Simulation summary

Q: What does PBEsol give for Ta10W in C2/m, no. 12?
A: The volume is 17.4 Å³ per atom.